Computed values

Q: What does r2SCAN+rVV10 give for a configurationally random alloy of MoxZr1−xS2 (x = 0.85) (R3m)?
A: The mixing energy is 47.2 meV atom⁻¹, the interaction parameter Ω is 1.111 eV per shared site, the net spin magnetization is 0.02 μB/atom, the density is 4.78 g/cm³ and the relative volume deviation from Vegard's law is -1.2 %.

Q: What does r2SCAN with HSE06 band edges give for a Se monovacancy in wurtzite beryllium selenide (P63mc) (remark: further charges may be stable)?
A: The PL FWHM (300 K, electron capture, initial charge +1) is 0.51 eV.

Task: estimate the r²SCAN result for S in dilute solid solution in Hf3Ge2 (P4/mbm) (remark: it replaces Ge).
Answer: solution enthalpy at the solid solubility limit 0.90 eV and relaxation volume ΔV_rel -4.3 Å³ per solute atom

Task: estimate the r²SCAN result for a (0 0 1)-oriented IrSn4 surface (Ccce) (top layer 2 Sn, then Ir).
Answer: mean in-plane tensile surface stress -0.2 N/m